We ran HISS on scheelite-type ZrGeO4 and found that its computed lowest direct band-gap energy E_dir is 6.932 eV.
When Pb3Mg3Se5Te (P3m1, No. 156) is calculated with WC, the computed lowest direct band-gap energy E_dir is 1.456 eV.